We ran BLYP on Zr3IrCoNiAl3 (No. 174) (+2.4% biaxial strain parallel to (0001)) and found that its D(E) averaged from about 0.2 eV below to about 0.2 eV above EF is 0.510 states/eV per atom.
When PbGe3O8 (No. 12) (using the SnGe3O8 cell parameters) is calculated with r2SCAN, the ⟨dNN⟩ is 1.889 Å and the average of the 6 shortest interatomic distances from the Pb site is 2.096 Å.
When ScTiHfN (No. 164) is calculated with r2SCAN, the enthalpy of formation is -1.0 eV atom⁻¹.
We ran PBEsol on Zr2Ti2CrN5 (No. 8) (↑↑↓) and found that its total magnetic moment per atom is 0.1 μ_B/atom.
We ran r2SCAN on KCoGaF6 (No. 149) and found that its total magnetic moment per atom is 0.3 μ_B/atom.
When NpSi2 (No. 15) is calculated with PBEsol, the D(E) averaged from about 0.4 eV below to about 0.4 eV above EF is 1.822 states/eV per atom.
We ran r2SCAN on Y3Co2Zn (P4/mmm) and found that its D(E) averaged from about 0.2 eV below to about 0.2 eV above EF is 0.632 states/eV per atom, its near-EF spin polarization is 12.19 %, its arithmetic mean of the Voigt and Reuss shear moduli is 39.12 GPa, its Hill Young's modulus EH is 98.61 GPa, its second-order elastic constant C11 is 129.0 GPa and its second-order elastic constant C12 is 32.77 GPa.
We ran rMS-RPBEl on UPSe (P4/nmm) (+2.4% uniaxial strain along [001], other dimensions held) and found that its D(E) averaged from about 0.2 eV below to about 0.2 eV above EF is 1.811 states/eV per atom, its near-EF spin polarization is 84.73 % and its maximum atom-resolved spin moment is 2.140 μ_B. As measured, unstrained UPSe (ZrSiS type, P4/nmm) has an ordered moment of 1.4 μB (for U).
When Sn6PdSe2 (No. 189) is calculated with HSE06, the volume per atom is 25 Å³/atom.
We ran r2SCAN on Cu4MnSi2S7 (No. 5) and found that its total magnetic moment per atom is 0.4 μ_B/atom.
When Sr2CaNAs (P4/mmm) is calculated with PBEsol+D3, the computed bandgap is 0.2 eV.
When AuI (No. 63) is calculated with BEEF-vdW (remark: doubtful: it relaxed to a cell whose proportions differ from the given one's by over 8%), the enthalpy of formation is -0.2 eV atom⁻¹. Experimentally, AuI (P42/ncm) has a formation enthalpy of 0.2 kcal/mol (298 K).
When SrCa3Zn2N2As2 (No. 6) is calculated with BLYP, the computed bandgap is 0.9 eV.
We ran LDA on C12H4Cl4S4 (P21/c) (at 4 GPa) and found that its reciprocal of the direction-averaged inverse hole effective mass is 4.973 m_0.
We ran mBEEF on Mo4CrW5Co2 (C2/m) (on the lattice of Mo4Mn5CrCo2) and found that its D(E) averaged from about 0.4 eV below to about 0.4 eV above EF is 0.845 states/eV per atom.
We ran AM05 on Sn3Sb (No. 122) and found that its volume per atom is 28 Å³/atom.